DD-r2SCANH with spin-orbit coupling run on LaSeBr in R-3m finished: difference between the lowest direct and fundamental band gaps (E_dir − Eg) in DD-r2SCANH = 0.00 eV
r2SCAN run on LiFeSe2 in Pc finished: average volume per atom = 22 Å^3/atom
r2SCAN run on FeSe in P4/nmm finished: maximum magnetic moment on an individual atom = 3.07 μ_B, spontaneous magnetization = 0.00 T, energy change from FM to the most stable non-FM ordering = -336 meV per magnetic atom
r2SCAN+U run on HgCr2O7 in R-3c finished: calculated density = 3.83 g/cm³
r2SCAN run on V6ReIr in Pm-3 finished: ΔHf = -0.4 eV atom⁻¹
HSE06 run on CaAg2O2 in P4_12_12 finished: average volume per atom = 17 Å^3/atom
PBE run on Th2Zn17-type Sm2Zn17 finished: calculated density = 7.57 g/cm³, energy above the convex hull of competing phases = -9 meV per atom, total density of states (TDOS) at EF = 0.23 per eV per atom
r2SCANh run on VTcF6 in R-3 finished: computed minimum direct band gap = 1.31 eV, calculated density = 4.05 g/cm³